We ran r2SCAN on HSE06 geometries on Mg on Al's site in theta-Al2O3 [C2/m] (charge +1, spin 1, on the Al site with 6 O at a mean 1.93 Å, about Cs symmetry, nucleus: Mg with 6 O at 1.94 to 2.12 Å, part of the defect, 2.11 Å from the atom with the most spin) (remark: the isotropic part lacks core polarization) and found that its isotropic ²⁵Mg hyperfine coupling a is 1.60 MHz and its axial ²⁵Mg hyperfine coupling b (A∥ = a + 2b) is 0.07 MHz. We ran r2SCAN molecular dynamics on the recoil ejection of H from the surface of HF-modified H:Si(100)-(2×1) (3.4 added HF/nm², originally one H per dimer atom) (single recoil event of 3.707 eV, H knocked outward at 0° to the surface normal, starting 1.92 Å below the highest atom, 1 H-Si bond to the substrate, 1.18 nm² supercell at 0 K) and found that its greatest force pulling the H back is 2.95 eV/Å, its rise of the H at the greatest force is 0.53 Å, its angle of its flight from the normal (as the H comes clear) is 31 degrees, its kinetic energy of its lateral motion (as the H comes clear) is 0.04 eV, its kinetic energy of the slab (as the H comes clear) is 0.02 eV and its largest displacement in the slab (as the H comes clear) is 0.11 Å. We ran rev-vdW-DF2 on the reaction Rh(EtCp)(chd)* → Rh(cyclo[C(CHCH3)CHCHCHCH])(chd)* + H* on Rh(211) precovered with 7.9 O per nm² (1.78 nm² cell, chd: 1,3-cyclohexadiene) (remark: this method missed its lab check on clean surfaces' barriers; the layer rearranges into a higher form than its reference, and a lower one may exist; it binds differently on the clean surface) and found that its energy of the transition state less that on the clean surface, both relative to the gas is 2.30 eV. We ran LAK on r2SCAN geometries on an O atom (bonded to 2 Ga and 1 Zn; 3.47 Å from the defect) at interstitial H (charge -1; as H on metal; nearest metals Zn at 1.6 Å, Ga at 1.8 Å, Zn at 2.4 Å, Ga at 3.0 Å and Zn at 3.1 Å) in amorphous Ga-Zn oxide (Ga:Zn = 1:1) (remark: such values missed their lab check; a learned potential made the glass; usually not the lowest form at this charge) and found that its quadrupole coupling C_Q of ¹⁷O is 5.01 MHz.